Calculated properties

formula  space group  system  theory  remark  result
a-InGaZnO4 obtained at a quenching rate of 3 K ps⁻¹  -  O atom (bonded to 1 In, 2 Ga and 1 Zn; 2.44 Å from the defect) at interstitial H (charge -1; as H on metal; nearest metals Ga at 1.7 Å, Zn at 1.9 Å, Ga at 2.4 Å, Ga at 2.6 Å and Ga at 3.2 Å)  HSE06 on r²SCAN geometries  such values missed their lab check; a learned potential made the glass; usually not the lowest form at this charge  ¹⁷O quadrupole coupling constant (C_Q) 0.79 MHz
holes self-trapped as a peroxide in the +2 charge state in amorphous indium zinc oxide (In:Zn atomic ratio 2:1)  -  within a few Å of an O site at the valence band maximum, originally coordinated to four Zn atoms at 1.89, 1.90, 1.94 and 2.02 Å  DD-PBE0  a learned potential made the glass; not checked against measurements, and a related check on crystals missed; one site in one model  charge-state transition level (+2/0) under the CBM 1.40 eV; charge-state transition level (+2/0) referenced to the VBM 1.12 eV
C  Fd-3m  Al on C's site next to interstitial H, charge 0, Cs symmetry, atom: the defect's H, with 1 C and 1 Al as neighbours  r2SCAN  -  C–H–Al bond angle 103 deg
PtLa  Cmcm  -  r²SCAN with spin–orbit coupling  not checked against measurements  ballistic conductance per unit area across the (001) plane 0.713 ×10¹⁵ S/m²; ballistic conductance per unit area across the (100) plane 0.582 ×10¹⁵ S/m²; ballistic conductance per unit area across the (010) plane 0.450 ×10¹⁵ S/m²; ballistic conductance per unit area across the (110) plane 0.585 ×10¹⁵ S/m²; ballistic conductance per unit area across the (101) plane 0.694 ×10¹⁵ S/m²; ballistic conductance per unit area across the (011) plane 0.677 ×10¹⁵ S/m²
dissociation step *CHCO → *CH + *CO on the (211) facet of Ir  -  -  rev-vdW-DF2  this method missed its lab check  activation energy from the adsorbed reactant 0.49 eV
polar orthorhombic (Pca21) ZrO2 with Mg on 3.12% of the cation sites and compensating vacancies on 1.56% of the O sites  -  clamped to the polar phase's (001) plane at -3% biaxial strain, in its own lowest orientation, one quasi-random Zr31MgO63 cell  r²SCAN+rVV10  -  unit-cell volume per cation site 33.32 Å^3; average in-plane normal stress, (σ1 + σ2)/2, tension positive -5.3 GPa
hydroxylated α-cristobalite SiO2(101) (single silanols, 4.9 OH/nm²)  -  surface O atom (bonded to Si, and to Si of the adsorbate; 0.4 Å below the adsorbate-free surface's top heavy atom) beside the adsorbed product of the step O-SiCl3* + H2O → O-SiCl2(OH)* + HCl (earlier: SiCl4 binds at O-H and loses Cl as HCl), surface coverage 0.61 nm⁻²  PBEsol ΔSCF on r²SCAN+rVV10 geometries  its lab check passed, but had no case like this; the product may have lower forms  O 1s BE (vs. E_vac of the adsorbate-free surface, one-point calibration to experiment) 538.14 eV; O 1s BE shift from the substrate signal 0.20 eV
PbPd3  Pm-3m  r2SCAN-relaxed structure  LAK + Boltzmann transport with a constant mean free path  not checked against measurements  transverse orbital magnetoresistance ratio averaged over three axes for field times mean free path of 100 T nm 2.8 %; transverse orbital magnetoresistance ratio averaged over three axes for field times mean free path of 1000 T nm 110 %; ordinary (orbital) longitudinal magnetoresistance averaged over three axes at a field–mean-free-path product of 100 T nm 1.1 %; ordinary (orbital) longitudinal magnetoresistance averaged over three axes at a field–mean-free-path product of 1000 T nm 12 %
polar Pca2₁ Hf0.5Zr0.5O2 containing La on 6.25% of cation sites together with compensating O-site vacancies on 1.56% of O sites  -  on a (111) polar-phase template at -3% epitaxial strain, in its own energetically favored orientation, one Hf15Zr15La2O63 quasirandom configuration  r2SCAN  not checked against measurements  ΔE relative to the polar Pca2_1 film -1.3 meV per formula unit
3C-SiC  F-43m  interstitial Pt  G0W0 from r²SCAN + r²SCAN relaxation energies  a lower state may be missing; spin-orbit coupling matters here, and is left out; less sure for a partly filled d or f shell; not converged with the cell's size; not checked against measurements  charge-state transition level (+2/+1) referenced to the VBM 0.95 eV; charge-state transition level (+1/0) referenced to the VBM 1.34 eV
gas-phase oxidative addition Mo(CH2CHCH2)Cp(CO) + H2 → MoH2(CH2CHCH2)Cp(CO)  -  -  PBE0-D3(BJ)//ωB97X-D3(BJ)  the same calculation in ωB97M-V missed its lab check on activation energies  singlet TS enthalpy at 298 K with respect to the isolated reactants (step 2 of 2) -91.7 kJ mol⁻¹
pristine W(110)  -  reaction [C5H4N]* + Mo(PhEt)2 → [C5H4N]Mo(PhEt)* + PhEt (Mo(PhEt)2 = bis(ethylbenzene)molybdenum) at a full inhibitor layer of pyridine (bound by pyridine → C5H4N* + ½ H2; 4.7 per nm²), less one molecule per cell,, 1.48 nm² supercell  rev-vdW-DF2//r²SCAN+rVV10  not checked against measurements; a spectator ligand has slipped on or left its metal; a structure isn't fully relaxed  reaction energy to the adsorbed products, relative to the separated reactants -1.98 eV; reaction energy from the separated reactants to the separated products -1.42 eV